DFT results

## β-Si₃N₄(0001) with respective NH₂ and NH surface densities of 6.0 and 6.0 nm⁻², reaction N-Zr(NH2)2(NMe2)* + NH3 → N-Zr(NH2)3* + HNMe2 (co-reactant's ligand exchange; following N-H* + Zr(NMe2)4 → N-Zr(NMe2)3* + HNMe2 and then N-Zr(NMe2)3* + NH3 → N-Zr(NH2)(NMe2)2* + HNMe2 and then N-Zr(NH2)(NMe2)2* + NH3 → N-Zr(NH2)2(NMe2)* + HNMe2; the grafted Zr is bonded to one N, one NH and one NH2 of the surface), cell area 1.50 nm²
transition-state theory on HSE06-D3(BJ)//r2SCAN+rVV10 results
remark: r2SCAN+rVV10 missed its lab check on barriers; the products lie above the transition state
log10 of the rate constant of crossing the barrier in s⁻¹ (from the adsorbed state, 300 °C): 5.3
log10 of the rate constant of crossing the barrier in s⁻¹ (from the adsorbed state, 400 °C): 6.4

## clean InAs (110) facet, reaction Te(C2H5)2(g) → TeC2H5* + C2H5* (dissociative adsorption; TeC2H5 goes to the In atom and C2H5 to the As atom) at two bonded surface atoms (bare In and bare As), 1.57 nm² supercell
transition-state theory on HSE06-D3(BJ)//r2SCAN+rVV10 results
remark: r2SCAN+rVV10 missed its lab check on barriers
log10 of the rate constant of crossing the barrier in s⁻¹ (from the adsorbed state, 400 °C): -1.0
log10 of the rate constant of crossing the barrier in s⁻¹ (from the adsorbed state, 550 °C): 1.7
log10 of the rate constant of crossing the barrier in s⁻¹ (from the adsorbed state, 700 °C): 3.6

## hydroxylated α-Al2O3(0001), with 15.3 bridging OH per nm², reaction O-H* + AlH3(NMe3) → O-AlH2(NMe3)* + H2 (first ligand exchange), 1.37 nm² cell
transition-state theory on rev-vdW-DF2//r2SCAN+rVV10 results
remark: r2SCAN+rVV10 missed its lab check on barriers; a higher saddle may lie on the way
log10 of the rate constant of crossing the barrier in s⁻¹ (from the adsorbed state, 100 °C): 5.0
log10 of the rate constant of crossing the barrier in s⁻¹ (from the adsorbed state, 200 °C): 6.6
log10 of the rate constant of crossing the barrier in s⁻¹ (from the adsorbed state, 300 °C): 7.7
log10 of the rate constant of crossing the barrier in s⁻¹ (from the adsorbed state, 400 °C): 8.4

## 2×1-reconstructed Ge(001), otherwise H-terminated, reaction CH2CH(CH3)2* → H* + CH2C(CH3)2(g) (β-hydride elimination; the group's β H atom goes to the Ge atom that bore the alkyl) at the two atoms of one dimer (Ge-CH2CH(CH3)2 and Ge-H), 2.56 nm² supercell
transition-state theory on rev-vdW-DF2//r2SCAN+rVV10 results
remark: not checked against measurements
log10 of the rate constant of crossing the barrier in s⁻¹ (300 °C): -8.4
log10 of the rate constant of crossing the barrier in s⁻¹ (400 °C): -5.1
log10 of the rate constant of crossing the barrier in s⁻¹ (500 °C): -2.6